Computed values

MnLiPO5 (No. 2); AM05+U; largest spin moment on one atom 2.881 μB
NbBiMnO5 (No. 1), Sn_{Bi}, 1 of 4 replaced; HSE; calculated widest gap near the Fermi level 2.585 eV; calculated gap between filled and empty levels 2.585 eV; net spin moment of the cell 1 μB; largest spin moment on one atom 4.372 μB
ordered In0.5Al0.5As0.5Sb0.5 (No. 156), Mg_{In} (next to 1 As and 3 Sb), 1 of 8 replaced; PET-OMat-S (machine-learned potential); substitution energy -0.2 eV
InSnTe (R-3m); SG4 (remark: doubtful: it includes the strain energy of another functional's geometry); formation energy -0.1 eV/atom